Formula & Symmetry & Functional & Remark & Result \\
\hline
monoclinic SnF$_2$ & C2/m, #12 & r2SCAN+rVV10 & - & exfoliation energy 14.5 meV/Å²; exfoliation energy 57 meV/atom; layer ionisation energy 6.43 eV \\
orthorhombic ZrNBr & Pmmn, #59 & r2SCAN+rVV10 & - & exfoliation energy 14.3 meV/Å²; exfoliation energy 35 meV/atom; layer ionisation energy 6.71 eV; layer electron affinity 4.48 eV; layer thickness between outermost nuclei 5.95 Å \\
monoclinic CrGaTe$_3$ & P2$_1$/m, #11 & r2SCAN+rVV10 & - & exfoliation energy 15.9 meV/Å²; exfoliation energy 44 meV/atom; exfoliation energy from a better stacking 17.2 meV/Å²; layer ionisation energy 4.96 eV \\
rhombohedral GaCuSr$_2$ & R3m, #160 & r2SCAN+rVV10 & - & exfoliation energy 36.0 meV/Å²; exfoliation energy 149 meV/atom; layer states at Fermi level 0.34 per eV per atom; layer work function 2.61 eV; layer thickness between outermost nuclei 3.86 Å \\
monoclinic VMg$_2$Cl$_6$ & C2/m, #12 & r2SCAN+U+rVV10 & - & exfoliation energy 11.9 meV/Å²; exfoliation energy 45 meV/atom; layer ionisation energy 6.21 eV; layer electron affinity 2.69 eV; layer thickness between outermost nuclei 2.76 Å \\
tetragonal MoSb & P4/nmm, #129 & r2SCAN+rVV10 & - & exfoliation energy 37.0 meV/Å²; exfoliation energy 96 meV/atom; layer states at Fermi level 0.29 per eV per atom; layer work function 4.61 eV; layer thickness between outermost nuclei 5.10 Å \\
tetragonal VTe & P4/nmm, #129 & r2SCAN+rVV10 & - & exfoliation energy 21.0 meV/Å²; exfoliation energy 80 meV/atom; layer ionisation energy 5.02 eV \\
monoclinic FeS$_2$O$_8$ & C2/m, #12 & r2SCAN+U+rVV10 & - & exfoliation energy 20.9 meV/Å²; exfoliation energy 41 meV/atom; layer ionisation energy 9.27 eV; layer electron affinity 9.11 eV \\
monoclinic Pt$_2$MnTe$_6$ & C2/m, #12 & r2SCAN+rVV10 & - & exfoliation energy 23.0 meV/Å²; exfoliation energy 103 meV/atom; exfoliation energy from a better stacking 26.5 meV/Å² \\
TeO2F2 & P4/mmm & r2SCAN+rVV10 & The exfoliation energy lies outside the usual range, so it may be wrong & exfoliation energy 4.3 meV/Å²; exfoliation energy 12 meV/atom; exfoliation energy from a better stacking 19.1 meV/Å² \\
monoclinic SnBiRbS$_3$ & P2$_1$/m, #11 & r2SCAN+rVV10 & - & exfoliation energy 24.1 meV/Å²; exfoliation energy 63 meV/atom; layer ionisation energy 5.20 eV \\
AlSe & R-3m & r2SCAN+rVV10 & - & exfoliation energy 14.5 meV/Å²; exfoliation energy 44 meV/atom; layer ionisation energy 6.03 eV; layer electron affinity 3.62 eV \\
NiCoMnS3 & P21/m & r2SCAN+rVV10 & - & exfoliation energy 22.4 meV/Å²; exfoliation energy 66 meV/atom; layer states at Fermi level 0.24 per eV per atom; layer band overlap 0.66 eV; layer work function 5.47 eV \\
Ba2MgCu2 & R-3m & r2SCAN+rVV10 & - & exfoliation energy 30.4 meV/Å²; exfoliation energy 107 meV/atom; layer states at Fermi level 0.97 per eV per atom; layer work function 2.56 eV; layer thickness between outermost nuclei 5.14 Å \\
SiSe & Imma & r2SCAN+rVV10 & - & exfoliation energy 11.7 meV/Å²; exfoliation energy 40 meV/atom; exfoliation energy from a better stacking 16.7 meV/Å²; layer ionisation energy 4.72 eV; layer electron affinity 4.38 eV \\
triclinic CuAsO$_2$ & P$\bar{1}$, #2 & r2SCAN+rVV10 & - & exfoliation energy 24.0 meV/Å²; exfoliation energy 89 meV/atom; layer ionisation energy 4.54 eV; layer electron affinity 2.34 eV \\
PuNBr & P4/nmm & r2SCAN+rVV10 & - & exfoliation energy 21.4 meV/Å²; exfoliation energy 54 meV/atom; layer ionisation energy 5.29 eV; layer electron affinity 5.12 eV \\
rhombohedral Sr$_2$P$_2$Se$_6$ & R$\bar{3}$, #148 & r2SCAN+rVV10 & - & exfoliation energy 14.6 meV/Å²; exfoliation energy 61 meV/atom; layer ionisation energy 6.20 eV; layer electron affinity 3.42 eV \\
triclinic TiBiAsO$_5$ & P$\bar{1}$, #2 & r2SCAN+rVV10 & - & exfoliation energy 18.8 meV/Å²; exfoliation energy 38 meV/atom; layer ionisation energy 6.28 eV \\
Li2Sn(OH)6·2H2O & P21/c & r2SCAN+rVV10 & - & exfoliation energy 35.9 meV/Å²; exfoliation energy 54 meV/atom; exfoliation energy without relaxing the layer 46.4 meV/Å² \\
monoclinic MnHCl$_4$ & C2/c, #15 & r2SCAN+U+rVV10 & - & exfoliation energy 5.6 meV/Å²; exfoliation energy 16 meV/atom; exfoliation energy from a better stacking 13.8 meV/Å²; layer ionisation energy 7.83 eV; layer electron affinity 7.03 eV \\
tetragonal RhYCa & I4mm, #107 & r2SCAN+rVV10 & - & exfoliation energy 90.4 meV/Å²; exfoliation energy 352 meV/atom; layer states at Fermi level 0.69 per eV per atom; layer step in vacuum level 0.40 eV; layer net moment 0.56 μB per formula unit \\
monoclinic InCdF$_3$ & C2/m, #12 & r2SCAN+rVV10 & - & exfoliation energy 18.7 meV/Å²; exfoliation energy 44 meV/atom; layer ionisation energy 5.59 eV; layer electron affinity 3.30 eV \\
monoclinic BiBrCl$_4$ & C2/c, #15 & r2SCAN+rVV10 & - & exfoliation energy 7.3 meV/Å²; exfoliation energy 24 meV/atom; exfoliation energy from a better stacking 10.2 meV/Å²; layer ionisation energy 7.57 eV \\
trigonal VOSe & P3m1, #156 & r2SCAN+rVV10 & - & exfoliation energy 21.6 meV/Å²; exfoliation energy 61 meV/atom; exfoliation energy from a better stacking 22.6 meV/Å²; layer states at Fermi level 0.71 per eV per atom; layer step in vacuum level 0.17 eV \\
monoclinic Sb$_2$Se$_3$ & P2$_1$/c, #14 & r2SCAN+rVV10 & - & exfoliation energy 22.5 meV/Å²; exfoliation energy 126 meV/atom; layer ionisation energy 5.44 eV \\
monoclinic CuSe$_2$Br & P2$_1$/c, #14 & r2SCAN+rVV10 & - & exfoliation energy 17.6 meV/Å²; exfoliation energy 83 meV/atom; layer ionisation energy 5.67 eV; layer electron affinity 4.70 eV \\
rhombohedral In$_2$Te$_3$ & R$\bar{3}$m, #166 & r2SCAN+rVV10 & - & exfoliation energy 21.1 meV/Å²; exfoliation energy 67 meV/atom; layer states at Fermi level 0.31 per eV per atom; layer work function 5.63 eV; layer thickness between outermost nuclei 6.99 Å \\
rhombohedral CdBr$_2$ & R$\bar{3}$m, #166 & r2SCAN+rVV10 & - & exfoliation energy 12.4 meV/Å²; exfoliation energy 57 meV/atom; layer ionisation energy 7.59 eV; layer electron affinity 3.61 eV; layer thickness between outermost nuclei 3.14 Å \\
monoclinic C$_8$H$_7$KS$_2$ & P2$_1$/c, #14 & r2SCAN+rVV10 & - & exfoliation energy 13.0 meV/Å²; exfoliation energy 15 meV/atom; layer ionisation energy 4.96 eV; layer electron affinity 2.96 eV \\
monoclinic Sn$_3$O$_4$ & P2$_1$/c, #14 & r2SCAN+rVV10 & - & exfoliation energy 25.4 meV/Å²; exfoliation energy 51 meV/atom; layer ionisation energy 5.62 eV; layer electron affinity 2.43 eV \\
monoclinic ZrTe$_2$S & P2$_1$/m, #11 & r2SCAN+rVV10 & - & exfoliation energy 21.7 meV/Å²; exfoliation energy 61 meV/atom; layer states at Fermi level 0.18 per eV per atom; layer band overlap 0.42 eV; layer work function 4.82 eV \\